amorphous La<sub>2</sub>O<sub>3</sub>-SiO<sub>2</sub> (molar ratio 55:45); DFT-r2SCAN (remark: a learned potential made the glass); zero-frequency dielectric constant: 19.002